We ran HSE06 (partly with r²SCAN force constants) + T-matrix and Boltzmann transport on Sb replacing As in aluminum arsenide (AlAs) (neutral, 1e20 defects/cm³) (remark: the same calculation in r2SCAN missed its lab check) and found that its lattice thermal conductivity κ_L at 200 K is 73.8 W m⁻¹ K⁻¹, its lattice thermal conductivity κ_L at 400 K is 40.5 W m⁻¹ K⁻¹ and its lattice thermal conductivity κ_L at 600 K is 28.0 W m⁻¹ K⁻¹.

When Zn replacing Ga in gallium(III) arsenide (GaAs) (charge -1, no free-carrier scattering, 1e20 defects/cm³) is calculated with PBEsol (partly with r²SCAN force constants) + T-matrix and Boltzmann transport (remark: the same calculation in r2SCAN missed its lab check on dopants that give free carriers; the defect's scattering is probably a little low; the change in the bonds probably reaches beyond the atoms calculated), the lattice thermal conductivity κ_L at 200 K is 52.5 W m⁻¹ K⁻¹, the lattice thermal conductivity κ_L at 400 K is 24.1 W m⁻¹ K⁻¹ and the lattice thermal conductivity κ_L at 600 K is 15.1 W m⁻¹ K⁻¹.